r2SCAN gives BaMg3Ni (#221) a small-sphere absorption in water over the 400–700 nm range of 16 μm²/μm³ and a small-sphere absorption in water over the 700–1350 nm range of 8.6 μm²/μm³.